First-principles data

With r2SCAN on HSE06 geometries, we obtain for Pt on Si's site in 4H-SiC [P63mc] (4H polytype, charge -1, spin 3/2, on the hexagonal site of Si, about C3v symmetry, nucleus: C with 4 Si at 1.87 to 1.90 Å, 4.8 Å from the atom with the most spin, mean of 3 alike) a Voronoi spin population of the atom of 0.017 electrons.

With PBEsol on HSE06 geometries, we obtain for a vacancy–O defect pair (V_Ga–O_P) in zinc blende gallium monophosphide [F-43m] (charge 0, spin 1, about C3v symmetry, nucleus: Ga with 4 P at 2.34 to 2.37 Å, 2.34 Å from the atom with the most spin, mean of 3 alike) a Voronoi spin population of the atom of 0.009 electrons.

With r2SCAN on HSE06 geometries, we obtain for C on O's site next to Cl on O's site in monoclinic ZrO2 [P21/c] (charge -2, spin 1/2, on the O site with 4 Zr at a mean 2.21 Å and the O site with 3 Zr at a mean 2.09 Å, about C1 symmetry, nucleus: Zr with 7 O at 2.06 to 2.29 Å, 5.55 Å from the atom with the most spin) a Voronoi spin population of the atom of 0.007 electrons.

With r2SCAN on HSE06 geometries, we obtain for a Be–B defect pair (Be_C–B_C) in cubic diamond (carbon) (charge 0, spin 1/2, about Cs symmetry, nucleus: C with 3 C at 1.50 to 1.52 Å and 1 Be at 1.68 Å, with the most spin) (remark: probably depends on the cell's size) a Voronoi spin population of the atom of 0.181 electrons.

With DD-PBE0 on HSE06 geometries, we obtain for a Si–C defect pair (Si_Hf–C_O) in m-hafnium dioxide (charge -1, spin 1/2, on the O site with 4 Hf at a mean 2.20 Å, about C1 symmetry, nucleus: Si with 3 O at 1.66 to 1.74 Å and 1 C at 1.85 Å, part of the defect, 1.85 Å from the atom with the most spin) (remark: this charge is never the stable one) a Voronoi spin population of the atom of 0.003 electrons.

Calculations on a P–P defect pair (P_In–P_In) in zinc blende indium monophosphide (charge -1, spin 1/2, about C1 symmetry, nucleus: In with 4 P at 2.54 to 2.66 Å, 4.39 Å from the atom with the most spin) with PBEsol on HSE06 geometries (remark: this charge is never the stable one) yield a Voronoi spin population of the atom of 0.038 electrons.

Calculations on a H–B defect pair (H_i–B_Ga) in zinc blende gallium monoarsenide [F-43m] (charge 0, spin 1/2, about C3v symmetry, nucleus: Ga with 4 As at 2.43 to 2.45 Å, 2.43 Å from the atom with the most spin, mean of 3 alike) with r2SCAN on HSE06 geometries yield a Voronoi spin population of the atom of 0.005 electrons.

Calculations on a H–Se defect pair (H_i–Se_Si) in diamond cubic elemental silicon [Fd-3m] (charge 0, spin 1/2, about C3v symmetry, nucleus: Si with 4 Si at 2.36 Å, 5.86 Å from the atom with the most spin, mean of 6 alike) with DD-PBE0 on HSE06 geometries (remark: the cell is far too small for this state) yield a Voronoi spin population of the atom of 0.009 electrons.

Calculations on a vacancy–P defect pair (V_Hf–P_Si) in zircon-type hafnium(IV) silicate (charge 0, spin 1/2, about C1 symmetry, nucleus: Si with 4 O at 1.61 to 1.70 Å, 1.7 Å from the atom with the most spin) with r2SCAN on HSE06 geometries (remark: this charge is never the stable one) yield a Voronoi spin population of the atom of -0.008 electrons.

With DD-PBE0 on HSE06 geometries, we obtain for a H–W defect pair (H_i–W_Hf) in ordered Hf0.5Zr0.5O2 [Pc] (polar orthorhombic phase, Hf and Zr in alternate (001) planes, charge +1, spin 1, about C1 symmetry, nucleus: Zr with 7 O at 2.03 to 2.27 Å, 3.37 Å from the atom with the most spin) a Voronoi spin population of the atom of 0.006 electrons.

Calculations on a Si–Si defect pair (Si_Al–Si_Al) in alpha-aluminium oxide (charge +1, spin 1/2, about C1 symmetry, nucleus: Si with 3 O at 1.70 to 1.73 Å, part of the defect and with the most spin) with PBEsol on HSE06 geometries (remark: this charge is never the stable one) yield a Voronoi spin population of the atom of 0.468 electrons.

With PBEsol on HSE06 geometries, we obtain for Fe on Ga's site next to Ge on Ga's site in beta-Ga2O3 [C2/m] (charge 0, spin 2, on the Ga site with 4 O at a mean 1.84 Å and the Ga site with 6 O at a mean 2.00 Å, about C1 symmetry, nucleus: Fe with 6 O at 2.00 to 2.20 Å, part of the defect and with the most spin) a Voronoi spin population of the atom of 3.674 electrons.